When Zr2P3I3 [Pm] is calculated with MS2 (remark: doubtful: it includes the strain energy of another functional's geometry), the formation energy per atom is -0.55 eV atom⁻¹.
When CdSiSeTe₂ [R3m] is calculated with LDA, the formation energy per atom is -0.09 eV atom⁻¹.
We ran r2SCAN on KScHf₂O₆ [Amm2] (remark: doubtful: it includes the strain energy of another functional's geometry) and found that its formation energy per atom is -3.44 eV atom⁻¹.
When YPdScO₄ [I4mm] is calculated with RPBE (remark: doubtful: it includes the strain energy of another functional's geometry), the formation energy per atom is -2.44 eV atom⁻¹.